DFT results

r2SCAN with HSE06 band edges gives vanadium replacing niobium in cubic double perovskite Sr2AlNbO6 (in the growth regime where the defect forms most readily) a ΔE_f(q = +2) with the Fermi energy at the VBM of 0.01 eV, a ΔE_f(q = +1) with the Fermi energy at the VBM of 0.25 eV, a ΔE_f(q = 0) with the Fermi energy at the VBM of 0.89 eV, a ΔE_f(q = -1) with the Fermi energy at the VBM of 3.66 eV, a ΔE_f(q = -2) with the Fermi energy at the VBM of 7.24 eV and a ΔE_f(q = -3) with the Fermi energy at the VBM of 11.98 eV. r2SCAN with HSE06 band edges predicts that v_Zn in ilmenite-type ZnGeO3 (R-3, #148) (in the growth regime where the defect forms most readily) (remark: further charges may be stable) has a ΔE_f(q = +3) with the Fermi energy at the VBM of 1.36 eV. r2SCAN with HSE06 band edges gives interstitial Ta in HoTaO4 (C2/c) (in the growth that favours it most) a ΔE_f(q = +1) with the Fermi energy at the VBM of 0.62 eV. r2SCAN with HSE06 band edges gives Cr_Ti in N2 Sr1 Ti1 (P4/nmm, #129) (in the growth regime where the defect forms most readily) (remark: further charges may be stable) a ΔE_f(q = 0) with the Fermi energy at the VBM of 0.85 eV.